Computed values

KSc8Co6Te2 (P4/mmm, No. 123) was studied in r²SCAN, where its shear modulus equals 31 GPa and its E-modulus equals 76 GPa. The (001) surface of Y3GaS2 (Immm) was studied in r²SCAN, where its r2SCAN molecular adsorption energy of NH3 equals -0.97 eV. Within r²SCAN, the (110) alpha-zirconium monosilicide surface (Pnma, No. 62) is found to have an E_vac − EF of 3.67 eV. the (10-1) Sr3GeI2 surface (C2/m, No. 12) was studied in r²SCAN, where its surface energy σ equals 0.36 J/m^2.